An ordered monolayer of the thiol C11H24S (R-SH → RS* + ½ H2, R = undecyl) on clean nickel (111) surface (areal density 4.81 nm⁻², 1-molecule supercell) was studied in BEEF-vdW on rev-vdW-DF2 geometries (remark: not checked against measurements), where its SAM formation energy per molecule vs the unfunctionalized surface and gas-phase precursor (negative if exothermic) equals -1.85 eV and its φ (uncoated substrate) equals 5.28 eV.
An O atom (bonded to 1 In, 1 Ga and 1 Zn; 3.09 Å from the defect) at an O vacancy holding one H (charge -1; as H on metal; the missing O was bonded to 2 Ga and 1 Zn; nearest metals Ga at 1.4 Å, Zn at 1.9 Å, Ga at 2.3 Å, Ga at 3.0 Å and Zn at 3.4 Å) in InGaZnO4 (amorphous) was studied in HSE06 on r2SCAN geometries (remark: such values missed their lab check; a learned potential made the glass; it may ionize in a larger cell; metals trap two of the electrons, and in HSE06 such forms are almost never as stable as charge +1), where its C_Q(¹⁷O) equals 4.13 MHz.
Pt on Al's site in InAlP2 (P-4m2) was studied in r2SCAN with HSE06 band edges, where its lowest stable charge state equals -2 e.
Within PBEsol on HSE06 geometries, B on Ga's site next to Be on Ga's site in wurtzite GaN (P63mc) (charge 0, spin 1/2, about Cs symmetry, nucleus: Ga with 4 N at 1.92 to 2.01 Å, 2.01 Å from the atom with the most spin, mean of 2 alike) is found to have a ⁶⁹Ga quadrupolar coupling constant C_Q of 17.9 MHz and a spin density integrated over the atom's Voronoi cell of -0.004 electrons.
Within RPBE on r2SCAN geometries, vacancy-mediated migration of Cu in AlOs (Pm-3m) (Al-site substitutional–vacancy pair, vacancy also on the Al site) (remark: not checked against measurements; an upper bound; a lower path may be missing; activation energies built on it missed their lab check) is found to have an E_m (3D) of 3.06 eV and a peak energy of the highest impurity–vacancy exchange step, measured from the most strongly bound impurity–vacancy pair of 1.15 eV.
α-In2Se3-type GaInSe2Te monolayer, atomic planes Se/Ga/Te/In/Se from bottom to top (relative to the polar form with its fourfold metal at the bottom, polarity-reversed form, own relaxed lattice) was studied in DFT-LDA (remark: not checked against measurements; rough, as the gap is nearly or fully closed; the gap closes away from the polar form, so it's sensitive to the k-mesh), where its relative energy (polar phase set to zero) equals 204.40 meV per 5-atom cell.
diamond(100)-(2×1), with one H on each dimer atom, after adsorbing 4.0 HF per nm² (1.01 nm² cell) was studied in HSE06//r2SCAN+rVV10 (remark: a rebuilt layer, which a real surface needn't reach; r2SCAN+rVV10 missed its lab check on level shifts), where its E_vac(modified) − E_vac(unmodified), each relative to the potential deep in the slab equals 0.86 eV.
An In atom (bonded to 3 Cl) of intact adsorbed InCl3 on pristine TiN(100) (surface concentration Γ = 0.86 nm⁻²) was studied in r2SCAN on r2SCAN+rVV10 geometries (remark: partly dissociated, with a bond stretched by over 18%; a charge-transfer final state, so the main line may lie higher), where its net Bader charge of the core-ionized indium atom, core-hole charge included equals 1.00 e and its Bader electron gain ΔN of the adsorbate in response to core ionization (overestimates the transferred charge) equals 0.66.
An In atom (bonded to 6 O; 3.46 Å from the defect) at interstitial H (charge -1; as H on metal; nearest metals In at 1.9 Å, Zn at 2.0 Å, In at 2.2 Å, In at 3.0 Å and In at 3.4 Å) in amorphous In-Zn-O with In:Zn = 1:1 was studied in r2SCAN meta-GGA (remark: such values missed their lab check, which had only other elements; a learned potential made the glass; usually not the lowest form at this charge; includes a lasting rearrangement of the glass), where its C_Q(¹¹⁵In) equals -105 MHz and its η_Q equals 0.87.
Within HSE06-D3(BJ)//r2SCAN+rVV10 with a ωB97M-V cluster correction, the etch step (*Si)SiCl3 + H2O(g) → *SiH + SiCl3(OH)(g) (H2O breaking the last Si-Si back bond; once the site has reacted with 2 Cl2) on Cl-terminated Si(100)-(2×1) (one Cl per dimer atom) (in-plane cell area of 1.18 nm²) (remark: not checked against measurements; includes the strain of a crowded layer; may include the relief of strain in an etched pit) is found to have an overall reaction energy (isolated reactants to isolated products) of -3.06 eV, a reaction energy from separated reactants to adsorbed products of -3.51 eV and a desorption energy E_des of the volatile product of 0.45 eV.
The etch step (*Ge)(*GeH)2GeF + HF(g) + NH3(g) → (*GeH)2GeF2 + *GeH + NH3(g) (HF breaking the Ge-Ge back bond, with NH3 as the proton's relay) on H-Ge(110) surface with each top Ge atom singly terminated (in-plane cell area of 1.36 nm²) was studied in RPBE//r2SCAN+rVV10 (remark: r2SCAN+rVV10 missed its lab check on barriers; a higher saddle may lie on the way; a lower path may exist; the saddle covers only a later part of the step; the saddle covers only part of the step), where its reverse activation barrier with respect to the adsorbed final state equals 1.21 eV.
Within r2SCAN+rVV10//rev-vdW-DF2, the dissociation of adsorbed HCHO into adsorbed CH2 and O on Rh(111) with 1.9 preadsorbed Cp ligands per nm² (A = 1.57 nm²) (remark: the same calculation in rev-vdW-DF2 missed its lab check on clean surfaces' barriers; any barrier to entering the layer is left out; the slab's lower magnetic state isn't used) is found to have a transition-state level on the energy profile, with the gas-phase reactant as zero of -0.25 eV.